DFT results

r2SCAN on HSE06 geometries predicts that an Au substitutional on Hf (Au_Hf) in m-hafnia (charge -2, spin 1/2, about C1 symmetry, nucleus: O with 3 Hf at 2.13 to 2.18 Å and 1 Au at 2.23 Å, 2.23 Å from the atom with the most spin) has a ¹⁷O quadrupolar coupling constant C_Q of -2.42 MHz and an integrated spin magnetization in the atom's Voronoi volume of 0.124 electrons.
r2SCAN on HSE06 geometries gives a vacancy–Zr defect pair (V_O–Zr_Si) in low quartz (silica) (charge -1, spin 1/2, about C1 symmetry, nucleus: O with 1 Si at 1.58 Å and 1 Zr at 2.01 Å, 2.01 Å from the atom with the most spin) a ¹⁷O quadrupolar coupling constant C_Q of -2.20 MHz and an integrated spin magnetization in the atom's Voronoi volume of 0.049 electrons.
r2SCAN on HSE06 geometries gives an Al substitutional on Hf (Al_Hf) in HfZrO4 (HZO) (space group Pc) (polar orthorhombic phase, Hf and Zr in alternate (001) planes, charge 0, spin 1/2, about C1 symmetry, nucleus: O with 1 Hf at 2.02 Å and 2 Zr at 2.02 to 2.12 Å, 2.81 Å from the atom with the most spin) (remark: a lower, rearranged state exists) a ¹⁷O quadrupolar coupling constant C_Q of -1.06 MHz and an integrated spin magnetization in the atom's Voronoi volume of 0.017 electrons.
r2SCAN on HSE06 geometries predicts that F on O's site next to N on O's site in InGaZnO4 (space group P2/m) (Ga and Zn ordered in rows, charge +1, spin 1/2, on the O site with 2 Ga and 2 Zn at a mean 2.03 Å and the O site with 3 In and 1 Zn at a mean 2.12 Å, about Cs symmetry, nucleus: O with 2 Ga at 1.88 to 2.21 Å and 2 Zn at 1.96 to 1.98 Å, 2.79 Å from the atom with the most spin, mean of 2 alike) has a ¹⁷O quadrupolar coupling constant C_Q of 2.79 MHz and an integrated spin magnetization in the atom's Voronoi volume of 0.034 electrons.
r2SCAN on HSE06 geometries predicts that an Al substitutional on Si (Al_Si) in zircon-type hafnium silicate (charge +1, spin 1, about C2 symmetry, nucleus: O with 1 Si at 1.63 Å and 2 Hf at 2.11 to 2.32 Å, 2.79 Å from the atom with the most spin, mean of 2 alike) (remark: a lower, rearranged state exists) has a ¹⁷O quadrupolar coupling constant C_Q of 2.70 MHz and an integrated spin magnetization in the atom's Voronoi volume of 0.044 electrons.
r2SCAN on HSE06 geometries predicts that Cu on Zr's site in monoclinic ZrO2 (space group P21/c) (charge 0, spin 1/2, about C1 symmetry, nucleus: O with 1 Cu at 1.86 Å and 2 Zr at 2.14 to 2.20 Å, 2.77 Å from the atom with the most spin) has a ¹⁷O quadrupolar coupling constant C_Q of -6.87 MHz and an integrated spin magnetization in the atom's Voronoi volume of 0.034 electrons.
r2SCAN on HSE06 geometries predicts that a zinc–oxygen divacancy (V_Zn–V_O) in ZnO (zinc oxide) (charge +1, spin 1/2, about C1 symmetry, nucleus: O with 4 Zn at 1.96 to 1.98 Å, 3.02 Å from the atom with the most spin) has a ¹⁷O quadrupolar coupling constant C_Q of -0.59 MHz and an integrated spin magnetization in the atom's Voronoi volume of 0.036 electrons.
r2SCAN on HSE06 geometries predicts that C on O's site in alpha-Al2O3 (space group R-3c) (charge +3, spin 1/2, about C1 symmetry, nucleus: O with 1 C at 1.41 Å and 3 Al at 1.89 to 2.19 Å, 1.41 Å from the atom with the most spin) has a ¹⁷O quadrupolar coupling constant C_Q of -7.88 MHz and an integrated spin magnetization in the atom's Voronoi volume of 0.078 electrons.
r2SCAN on HSE06 geometries predicts that a vacancy of Ga in beta-Ga2O3 (space group C2/m) (charge +1, spin 1, on the Ga site with 4 O at a mean 1.84 Å, about C1 symmetry, nucleus: O with 2 Ga at 1.97 to 1.99 Å, with the most spin) (remark: a lower, rearranged state exists; the state is in doubt) has a ¹⁷O quadrupolar coupling constant C_Q of -14.1 MHz and an integrated spin magnetization in the atom's Voronoi volume of 0.903 electrons.
r2SCAN on HSE06 geometries predicts that a Cu substitutional on Ti (Cu_Ti) in rutile titanium dioxide (charge +2, spin 5/2, about C1 symmetry, nucleus: O with 1 Cu at 1.97 Å and 2 Ti at 2.13 to 2.16 Å, 1.97 Å from the atom with the most spin, mean of 3 alike) (remark: a lower, rearranged state exists) has a ¹⁷O quadrupolar coupling constant C_Q of -11.6 MHz and an integrated spin magnetization in the atom's Voronoi volume of 0.958 electrons.